When BaCaZnNSb in P21/m is calculated with DFT (PBEsol) (remark: doubtful: the gap is so narrow that the bands may be inverted), the hole mass (harmonic mean over directions) is 0.204 m_e.
When rhombohedral barium metasilicate (BaSiO3) in R-3m, No. 166 is calculated with revTPSS, the hole mass (harmonic mean over directions) is 1.834 m_e.
We ran DFT (PBEsol) on Zn3STe2 in Imm2 (remark: doubtful) and found that its hole mass (harmonic mean over directions) is 0.214 m_e.
We ran r2SCAN+D3(BJ)-ATM+SOC on monoclinic Pt1 S4 Sn1 in P2/m, No. 10 and found that its hole mass (harmonic mean over directions) is 1.022 m_e and its energy of mixing from SnS2 and PtS2 in the P-3m1 structure is -16.73 meV/atom.
When triclinic Br1 I3 Ra1 in P1, No. 1 is calculated with DFT (PBEsol), the hole mass (harmonic mean over directions) is 2.213 m_e.
We ran r2SCAN-L on InGa3Se4 in P2/m and found that its hole mass (harmonic mean over directions) is 0.337 m_e.
We ran r2SCAN meta-GGA on orthorhombic Au2 Se4 Sn1 Sr1 in I222, No. 23 and found that its hole mass (harmonic mean over directions) is 0.701 m_e.
We ran rVV10 on a sheet of WMoSSe3 in P21/m (4 layers) and found that its hole mass (harmonic mean over directions) is 0.846 m_e.
When Na3AsS4 in Pmn21 is calculated with DFT-LDA (remark: doubtful), the hole mass (harmonic mean over directions) is 2.650 m_e.
We ran HSE06 hybrid DFT on Li2BaSiSTe3 in Cm and found that its hole mass (harmonic mean over directions) is 0.552 m_e.
When monoclinic Bi4 Cl4 S1 Se3 in Pm, No. 6 is calculated with r2SCAN+D3(BJ), the hole mass (harmonic mean over directions) is 1.472 m_e.
We ran r2SCAN meta-GGA on MgHfN2 in P3m1 (remark: doubtful) and found that its hole mass (harmonic mean over directions) is 0.529 m_e.